First-principles data

HSE06 predicts that AgZr in P-3m1 (remark: doubtful: it relaxed to a cell whose proportions differ from the given one's by over 8%) has a calculated band gap of 0.0 eV.